- 4H-SiC, carbon vacancy paired with substitutional vanadium on the silicon site, 4H polytype, charge +1, spin 1, on the hexagonal site of C and the hexagonal site of Si, about C3v symmetry, nucleus: Si with 4 C at 1.86 to 1.90 Å, 3.09 Å from the atom with the most spin, mean of 6 alike: r2SCAN on HSE06 geometries (remark: the isotropic part lacks core polarization) isotropic hyperfine interaction with the ²⁹Si nucleus -13.5 MHz, anisotropic HF interaction constant b for ²⁹Si (defined by A∥ = a + 2b) -0.62 MHz